1. the reaction RuCl(CO)* → Ru(CO)* + Cl* on Ru(0001): harmonic transition-state theory on RPBE//rev-vdW-DF2 log10 of the forward rate constant in s⁻¹ (200 °C) 8.2, log10 of the forward rate constant in s⁻¹ (300 °C) 8.9, log10 of the forward rate constant in s⁻¹ (400 °C) 9.4, log10 of the backward rate constant in s⁻¹ (300 °C, per site at unit coverages) 10.8
2. the reaction CH3C(O)O* + O* → CH2C(O)O* + OH* on Mo(110): harmonic transition-state theory on rev-vdW-DF2 (remark: this method missed its lab check on barriers) log10 of the forward rate constant in s⁻¹ (200 °C, per site at unit coverages) -1.2, log10 of the forward rate constant in s⁻¹ (300 °C, per site at unit coverages) 1.2, log10 of the forward rate constant in s⁻¹ (400 °C, per site at unit coverages) 2.9, log10 of the backward rate constant in s⁻¹ (300 °C, per site at unit coverages) 9.1